DFT results

With RPBE-D3//r2SCAN+rVV10, we obtain for SiH3Cl adsorbed on Si(100)-(2×1), with one H on each dimer atom (coverage 0.85 per nm², intact) (remark: not checked against measurements) a ΔE_ads (negative means binding) of -0.24 eV. With r2SCAN+rVV10, we obtain for EtNH2 adsorbed on hydroxylated monoclinic ZrO2(-111), with 4.5 bridging OH per nm² (coverage 0.75 per nm², intact) (remark: not checked against measurements) a ΔE_ads (negative means binding) of -1.36 eV. With r2SCAN+rVV10, we obtain for ZrCl₄ adsorbate on hydroxylated monoclinic HfO₂(1̄11) with surface densities of 2.3 nm⁻² terminal OH, 2.3 nm⁻² bridging OH and 2.3 nm⁻² H₂O (molecular adsorbate, areal density 0.76 nm⁻²) (remark: not checked against measurements; a bond of the surface opens) a ΔE_ads (negative means binding) of -2.78 eV. With HSE06-D3//r2SCAN+rVV10, we obtain for ZnEt2 adsorbed on bare bixbyite Y2O3(111) (molecular adsorbate, areal density 0.52 nm⁻²) (remark: not checked against measurements) a ΔE_ads (negative means binding) of -2.01 eV. With optB88-vdW//rev-vdW-DF2, we obtain for Al(CH₃)₃(ads) on (Al,Ni)-terminated NiAl(110) with CH₃(ads) already present at 5.3 nm⁻² (slab area 0.94 × 10⁻¹⁴ cm² per cell) (remark: the same calculation in rev-vdW-DF2 missed its lab check on clean surfaces) a binding energy to the surface (negative if bound) of -1.01 eV and an adsorption energy difference from the bare surface (positive if weaker) of -0.08 eV. With r2SCAN+rVV10, we obtain for HfCp2Cl2 adsorbed on bare Co(0001) (molecular adsorbate, areal density 1.19 nm⁻²) (remark: this method missed its lab check) a ΔE_ads (negative means binding) of -1.62 eV. With ωB97M-V//r2SCAN+rVV10, we obtain for AlCl₃/GaN(101̄0)-(NH₂,H) with one NH₂ on every top Ga and one H on every top N (molecular adsorbate, areal density 1.01 nm⁻²) (remark: not checked against measurements; counts from the monomer, though the vapour can be largely dimers) a ΔE_ads (negative means binding) of -2.84 eV. With optB88-vdW//rev-vdW-DF2, we obtain for N2 adsorbed on Co/Si-terminated CoSi(100) (remark: the same calculation in rev-vdW-DF2 missed its lab check) a binding energy to the surface (negative if bound) of -0.99 eV and a formation energy relative to NH₃(g) and H₂(g) of 0.56 eV.